First-principles data

crystal; space group; system; functional; remark; result
TaMoSe4; P-6m2; +1.2% strain applied along the [1-100] axis; PBE+D3(BJ); -; "near-Fermi-level density of states (DOS, window half-width ≈ 0.2 eV) 0.437 states/eV per atom; strain energy Es 1.378 meV per atom; σ_uniaxial (tensile > 0) 1.826 GPa"
RuCo2Si6; P-3m1; -; DFT (LDA); -; near-Fermi-level density of states (DOS, window half-width ≈ 0.2 eV) 0.337 states/eV per atom
Cu; Fm-3m; -1% biaxial strain in the (001) plane; DFT-PBE; doubtful: the differences between the cells may be largely numerical noise or rounding; near-Fermi-level density of states (DOS, window half-width ≈ 0.2 eV) 0.305 states/eV per atom
ZrCu; Pm-3m; +1.5% biaxial strain in the (001) plane; DFT-PBE; -; "near-Fermi-level density of states (DOS, window half-width ≈ 0.2 eV) 1.409 states/eV per atom; ⟨vF⟩ 2.898 10⁵ m/s; strain energy Es 0.809 meV per atom"
Fe2RhNi; P4/mmm; -; DFT-PBE; -; "near-Fermi-level density of states (DOS, window half-width ≈ 0.2 eV) 1.032 states/eV per atom; spin polarization near the Fermi level -73.88 %; largest atomic spin magnetic moment 3.167 Bohr magnetons"
Si2CGe; P3m1; (11-20) plane strained biaxially by +1.6%; DFT-PBEsol; -; near-Fermi-level density of states (DOS, window half-width ≈ 0.2 eV) 0.198 states/eV per atom
AuGaSe2; P3m1; -; DFT (LDA); -; "near-Fermi-level density of states (DOS, window half-width ≈ 0.2 eV) 0.308 states/eV per atom; ⟨vF⟩ 3.443 10⁵ m/s"
Hf2AuAl3; R-3m; -; PW91; -; near-Fermi-level density of states (DOS, window half-width ≈ 0.2 eV) 0.679 states/eV per atom
HfFeGe; P-62m; -; rev-vdW-DF2; -; near-Fermi-level density of states (DOS, window half-width ≈ 0.2 eV) 0.563 states/eV per atom
RhAuPb4; I422; +0.8% strain applied along the [110] axis; DFT-PBEsol; -; "near-Fermi-level density of states (DOS, window half-width ≈ 0.2 eV) 0.519 states/eV per atom; strain energy Es 0.265 meV per atom; σ_uniaxial (tensile > 0) 0.480 GPa"
Ni3Pt; P-6m2; -; WC; -; "near-Fermi-level density of states (DOS, window half-width ≈ 0.2 eV) 2.056 states/eV per atom; ⟨vF⟩ 1.932 10⁵ m/s; spin polarization near the Fermi level -80.65 %; largest atomic spin magnetic moment 0.762 Bohr magnetons"
CoTiAl; F-43m; -; DFT-PBEsol; -; "near-Fermi-level density of states (DOS, window half-width ≈ 0.2 eV) 1.177 states/eV per atom; ⟨vF⟩ 3.143 10⁵ m/s"
Cs2CuBiBr6; P4/mmm; -; DFT-PBEsol; doubtful; near-Fermi-level density of states (DOS, window half-width ≈ 0.2 eV) 0.177 states/eV per atom
TiNbO4; Cmmm; [010]–[001] shear strain: +2.25%; DFT-PBE; -; "near-Fermi-level density of states (DOS, window half-width ≈ 0.2 eV) 0.607 states/eV per atom; strain energy Es 1.731 meV per atom; shear stress 2.184 GPa"
Ir2GaSn; P-6m2; -; DFT-PBE; doubtful; near-Fermi-level density of states (DOS, window half-width ≈ 0.2 eV) 0.380 states/eV per atom
ordered NiGe0.5Si0.5; Pmc2_1; -1.5% strain applied along the [010] axis; LDA (VWN); -; near-Fermi-level density of states (DOS, window half-width ≈ 0.2 eV) 0.260 states/eV per atom